Calculated properties

Within r2SCAN, the Pb_{Ir} defect in B2 IrAl in Pm3̄m (1 in 16) (remark: doubtful) is found to have a substitution energy E_sub of 6.17 eV.
Within HSE06, the Cu_{Sn} defect in cubic tin sulfide (SnS₂) in Fd3̄m (6.25% Cu) is found to have a calculated gap between the highest occupied and lowest unoccupied levels of 0.000 eV, a net spin magnetic moment per cell of 1 μ_B and a largest local spin magnetic moment μ_spin of 0.348 μ_B.